Computed values

ZB GaAs, Sn–vacancy pair moving on the Ga sublattice, path: the lowest for long-range travel, charge -2 | hybrid DFT (HSE06) (remark: a rival form or path lies close; the same calculation in r2SCAN missed its lab check) | lowest principal value of the migration dipole tensor, P_saddle − ⟨P_ground⟩ with the ground state averaged over its orientations (positive when it dilates the lattice): -3.2 eV | ΔP2 (ΔP1 ≤ ΔP2 ≤ ΔP3), principal values of the saddle-point elastic dipole minus the orientation-averaged ground-state dipole, positive = expansive: 0.0 eV | largest principal value of the saddle-point elastic dipole tensor relative to the orientationally averaged ground-state dipole tensor (positive for lattice expansion): 5.5 eV
amorphous HfO2 with 6.7 OH per nm², reaction O-H* + Ru(tmm)(CO)3 → O-Ru(CO)3(tmm·H)* (Ru(tmm)(CO)3 = tricarbonyl(trimethylenemethane)ruthenium) at a full inhibitor layer of acetylacetone (enol) (bound by Hacac + OH* → C5H7O2* + H2O; 3.3 per nm²), less one molecule per cell,, 1.19 nm² cell, gas at 10 Pa | transition-state theory on ωB97M-V//r2SCAN+rVV10 (remark: not checked against measurements; a higher saddle may lie on the way; an unconfirmed saddle; one patch of a glass that a learned potential made; the product can fall back, so it assumes a further step that takes 1 s; with estimated vibrations) | log10(r_net / s⁻¹) per site at 150 °C, competing reactions neglected: -23.8 | log10(r_net / s⁻¹) per site at 250 °C, competing reactions neglected: -22.0 | log10(r_net / s⁻¹) per site at 350 °C, competing reactions neglected: -20.8
Ir [Fm-3m], free-standing 0.68 nm thick (110) film, 5 atomic layers, with 9.5 N atoms/nm² adsorbed in an ordered layer on the top face, 300 K, current along [1-10] | PBEsol + non-self-consistent spin-orbit coupling on rescaled r2SCAN geometries (remark: not checked against measurements) | width-normalized ballistic conductance at ΔEF = -0.2 eV: 11.0 G₀/nm | width-normalized ballistic conductance at ΔEF = -0.1 eV: 11.5 G₀/nm | width-normalized ballistic conductance at ΔEF = +0.1 eV: 11.3 G₀/nm | width-normalized ballistic conductance at ΔEF = +0.2 eV: 11.1 G₀/nm
amorphous InGaZnO4 (cooled at 270 K/ps), Ga atom (bonded to 4 O at 1.82 to 1.87 Å), defect-free, quenched sample 3 | HSE06 on r2SCAN geometries (remark: such values missed their lab check; a learned potential made the glass) | ⁷¹Ga quadrupole coupling C_Q (eQV_zz/h): 8.8 MHz
MoO2Br2* + Si* -> MoO2Br* + SiBr* step on the Si-terminated Mo3Si(110) slab | r2SCAN+rVV10//rev-vdW-DF2 (remark: the same calculation in rev-vdW-DF2 missed its lab check; the saddle has no imaginary mode on a rigid slab; the barrier may be too low, as DFT didn't follow the whole path) | activation barrier from reactants adsorbed at infinite separation: 0.94 eV
monoclinic (P21/c) Hf0.5Zr0.5O2 with Ho on 6.25% of the cation sites and compensating vacancies on 1.56% of the O sites, stress-free, one quasi-random Hf15Zr15Ho2O63 cell | r2SCAN+rVV10 | β angle: 99.2 ° | volume per cation: 35.12 Å^3
reaction Ti(C6H6)2* → Ti(cyclo[CCHCHCHCHCH])(C6H6)* + H* on Si-terminated C49-TiSi2(021) (axes a < c < b) | r2SCAN+rVV10//rev-vdW-DF2 (remark: the same calculation in rev-vdW-DF2 missed its lab check) | activation barrier relative to the adsorbed reactant: 0.45 eV | ETS relative to the gas-phase reactant: -0.53 eV
an isolated pair of neutral Tc and La atoms, lowest electronic state found, relative to the separate atoms | scalar-relativistic CCSD(T) (remark: not checked against measurements) | V(r = 1.5 Å): 19.19 eV | V(r = 1.6 Å): 9.437 eV | V(r = 1.8 Å): -0.080 eV | V(r = 2 Å): -2.833 eV
dissociation step *CNH → *NH + *C on the (100) facet of CoSi terminated by both Co and Si | harmonic transition-state theory on RPBE//rev-vdW-DF2 (remark: the surface itself rearranges) | log10 of the reverse rate coefficient in s⁻¹ per surface site at 300 °C, for unit coverages of the reacting species: 5.6
wurtzite AlN with Mg on 6.25% of the cation sites and Mo on 2.08% of the cation sites, stress-free, one quasi-random Al44Mg3MoN48 cell, single domain | r2SCAN+rVV10 (remark: this method missed its lab check) | piezoelectric coefficient d33: 6.6 pm/V | piezoelectric coefficient d31: -2.5 pm/V | piezoelectric coefficient d15: -2.6 pm/V | substrate-clamped piezoelectric response d33,f along c: 4.95 pm/V
gas-phase reaction Ir(acac)(cod) + H2 → IrH(cod) + Hacac, acac: acetylacetonato, cod: 1,5-cyclooctadiene | ωB97M-V//PBE0-D3(BJ) (remark: not checked against measurements) | molar enthalpy of reaction, Δ_rH_m, at 298 K: 192.4 kJ/mol | Gibbs free energy change of the reaction at 298 K and 1 bar: 164 kJ/mol | Gibbs free energy change of the reaction at 500 K and 1 bar: 144 kJ/mol | Gibbs free energy change of the reaction at 700 K and 1 bar: 126 kJ/mol
the gas-phase dissociative ionization e⁻ + Ir(C2H4)(CO) → Ir(C2H4) + CO⁺ + 2 e⁻ | PBE0-D3(BJ)//ωB97X-D3(BJ) (remark: not checked against measurements) | thermodynamic threshold (T = 0 K): 16.51 eV
amorphous Al2O3 on amorphous In3GaZn2O8, In atom (bonded to 4 O at 2.14 to 2.29 Å and 1 Zn at 2.60 Å; 2.2 Å from the defect's centre; 4.6 Å into the amorphous In3GaZn2O8 from the interface) at an O vacancy (charge 0; 2.8 Å into the amorphous In3GaZn2O8 from the interface) in a stack | PBEsol ΔSCF on HSE06 geometries (remark: atoms' shifts narrowly missed their lab check; one small model of the interface; includes a wider rearrangement of the stack) | In 3d BE shift (reference: mean peak position inside the amorphous In3GaZn2O8, defect absent): -0.55 eV | initial-state (IS) core-level shift ΔEIS of In 3d, with the mean binding energy inside the defect-free amorphous In3GaZn2O8 taken as zero: -0.12 eV | ΔBE(In 3d), final-state component, w.r.t. avg. BE inside defect-free a-In3GaZn2O8: -0.43 eV
the gas-phase dissociative ionization e⁻ + PhNMe2 → C8H10N (SMILES [CH2]N(C)c1ccccc1) + H⁺ + 2 e⁻, parent molecule: N,N-dimethylaniline | ωB97M-V//ωB97X-D3(BJ) | thermodynamic threshold (T = 0 K): 17.26 eV
the aqueous cleavage of the Zn-O bond of Zn(OH)(H2O)2-OZn(OH)(H2O)2 (a cluster model of an oxide of In, Ga, Zn or Sn, such as IGZO or ITO) by HF2⁻, 3 further explicit waters, etchant at 1 mol/L, a path on which the metal first binds the new group | r2SCAN-D4/SMD//B3LYP-D4 (remark: this method missed its lab check; the metal has fewer neighbors than in many solids, so may react far more easily than its film; the metal may hold too few waters; ωB97M-V's barriers on metals are below measured ones; forms with a further bridge, which can be much lower, were left out) | Gibbs energy of activation at 25 °C taken as the largest increase from the reactants or any preceding minimum on or off the reaction path: 44.4 kJ/mol | log10 k (Eyring, per bond, k in s⁻¹, 25 °C, 1 M etchant): 5.0
gaseous LaCl2(NEt2) | PBE0-D3(BJ) | coordination bond length La-Cl, central atom to ligand: 2.620 Å | coordination bond length La-N, central atom to ligand: 2.201 Å | intrinsic atomic orbital (IAO) charge of the central La atom: 1.14 e | net atomic charge of the central lanthanum atom by Bader partitioning: 2.05 e